crystal	system	method	result
saddle point for the gas-phase Pt(CH2CHCH2)2 + AlH3 → PtH(CH2CHCH2) + AlH2(CH2CHCH2) ligand-exchange reaction	singlet path, step 1 of 2	ωB97X-D3(BJ)	Pt-C distance (bond that the reaction breaks) 2.14 Å; Pt-C Mayer bond order (bond that the reaction breaks) 1.26; Al-H distance (bond that the reaction breaks) 1.82 Å; Al-H Mayer bond order (bond that the reaction breaks) 0.51; Pt-H distance (bond that the reaction forms) 1.74 Å; Pt-H Mayer bond order (bond that the reaction forms) 0.46
precursor complex for the gas-phase Pt(CH3)2(CO)2 + SiF2 → Pt(SiF2CH3)(CH3)(CO)2 insertion	singlet	ωB97X-D3(BJ)	Pt-C distance (bond that the reaction breaks) 2.08 Å; Pt-C Mayer bond order (bond that the reaction breaks) 0.89; Pt-Si distance (bond that the reaction forms) 2.59 Å; Pt-Si Mayer bond order (bond that the reaction forms) 0.66; Si-C distance (bond that the reaction forms) 3.40 Å; Si-C Mayer bond order (bond that the reaction forms) 0.02
an intermediate of the gas-phase ligand exchange PtH(CH3)(cod) + SiH4 → PtH2(cod) + SiH3CH3	singlet, whose only reacting bonds are the old Pt-C and the new Pt-H; cod: 1,5-cyclooctadiene	ωB97X-D3(BJ)	Pt-C distance (bond that the reaction breaks) 2.16 Å; Pt-C Mayer bond order (bond that the reaction breaks) 0.78; Si-H distance (bond that the reaction breaks) 2.61 Å; Si-H Mayer bond order (bond that the reaction breaks) 0.08; Pt-H distance (bond that the reaction forms) 1.62 Å; Pt-H Mayer bond order (bond that the reaction forms) 0.73
transition state of the gas-phase protolysis Pt(MeCp)(CH3)3 + CH3C(O)OH → Pt(CH3C(O)O)(MeCp)(CH3)2 + CH4	singlet path	ωB97X-D3(BJ)	Pt-C distance (breaking bond) 2.30 Å; Pt-C Mayer bond order (breaking bond) 0.48; H-O distance (breaking bond) 1.27 Å; H-O Mayer bond order (breaking bond) 0.42; Pt-O distance (forming bond) 2.17 Å; Pt-O Mayer bond order (forming bond) 0.36